DFT results

rev-vdW-DF2 predicts that the band of the antisymmetric N-H stretch of hydrogen-bonded NH2 bonded to Hf and Si (one mode per cell) at the reacting site after the step N-HfCl3* + N2H4 → N-HfCl2(NHNH2)* + HCl (earlier: HfCl4 binds at N-H and loses Cl as HCl) on (0001)-oriented β-Si₃N₄ with 6.0 NH₂ and 6.0 NH surface species per nm² (computational cell 1.5 nm² in area) (remark: not checked against measurements; the product may have lower forms) has an out-of-plane IR intensity per cell of 0.0 km/mol.

TASK gives a three-N-backbonded Si dangling bond plus SH near the interface between Si₃N₄ and the polar faces of GaN (amorphous Si₃N₄ on GaN(0001̄) (N face), interface no. 2, 5.1 Å from the interface into the Si₃N₄) (remark: one site in one model; shallow levels aren't counted; a lower structure may be missing; the passivant also bonds to other atoms; its rebonding leaves an atom further out short of a bond; its depth differs with its charge) a stable charge state q at EF = EV (GaN) of 2 e and a stable charge q at the GaN conduction-band edge Fermi level position of 0.00 e.

r2SCAN+rVV10 gives the removal of one surface atom as GaF3(g) on GaN(0001) with every outermost Ga singly capped (OH:H₂O = 3:1), after adsorptive uptake of 3.8 HF nm⁻² (periodic surface cell, 1.05 nm² in area) (remark: not checked against measurements; a rebuilt layer, which a real surface needn't reach; an upper bound; the polar slab has an unscreened field; the starting surface has a lower form) an energy cost of removal at the easiest site found, with any ligands abstracted from the surface of 4.28 eV.

RPBE//rev-vdW-DF2 predicts that the reaction Sc(acac)3* → Sc(CH3C(O)CHC(CH2)O)(acac)2* + H* on Al/Sc-terminated Al3Sc(111) precovered with 15.3 Al per nm² (2.03 nm² cell, acac: acetylacetonate) (remark: the surface itself rearranges; the layer rearranges into a higher form than its reference, and a lower one may exist; it binds differently on the clean surface) has an ETS(covered) − ETS(clean), both relative to the gas phase of 0.08 eV.

PBEsol ΔSCF on r2SCAN+rVV10 geometries gives a C atom (in a molecule with no bond to the surface; bonded to O and Mo; one of 6 alike) of intact adsorbed Mo(CO)6 on amorphous HfO₂ surface with OH at an areal density of 6.7 nm⁻² (surface coverage 0.84 nm⁻²) (remark: its lab check passed, but had no case like this; one small patch, and a learned potential made the glass; less sure, as electrons probably drifted into a level that the hole pulls down) a C 1s core-level binding energy (CLBE, from the surface's pre-adsorption vacuum level, aligned to one measured peak) of 292.48 eV.

PBEsol gives diffusion of Pd along the fcc Rh Σ5 (310)[001] symmetric tilt GB (remark: the same calculation in r2SCAN missed its lab check; may depend on the cell's width) a Q along [001] (formation + migration) of 1.74 eV, a Q along [13̄0] (formation + migration) of 1.89 eV, an activation energy difference relative to bulk diffusion, along the easiest direction of -2.20 eV and a Qgb,min − Q_bulk + E_seg of -2.56 eV.

HSE06 ΔSCF on r2SCAN+rVV10 geometries predicts that a surface O atom (bonded to 3 Zr, and to Zr of the adsorbate; 0.9 Å below the adsorbate-free surface's top heavy atom) beside the adsorbed product of the step O-Zr(C5H5)(NMe2)2* → O-Zr(C5H5)(NMeCH2)* + HNMe2 (earlier: ZrCp(NMe2)3 binds at O-H and loses NMe2 as HNMe2) on hydroxylated m-ZrO₂(1̄11) at a bridging OH coverage of 4.5 nm⁻² (surface coverage 0.75 nm⁻²) (remark: its lab check passed, but had no case like this; the product may have lower forms) has an O 1s core-level binding energy (CLBE, from the surface's pre-adsorption vacuum level, aligned to one measured peak) of 534.70 eV and a XPS chemical shift of O 1s from the substrate component of 0.06 eV.

rev-vdW-DF2 gives a supported Ti2 cluster on low-cristobalite SiO₂(101) covered with OSiMe3 at 2.4 groups/nm² and OH at 2.4 groups/nm² (prior to any reaction with the substrate) (remark: the same calculation in r2SCAN+rVV10 missed its lab check; may include a change of the surface itself; an atom lies within the surface; rests on an intact structure that is metastable against reacting with the surface; the flat form may be barely stable, or a saddle) an energy of the non-flat (heaped or upright) geometry referenced to the flat-lying geometry of 0.77 eV.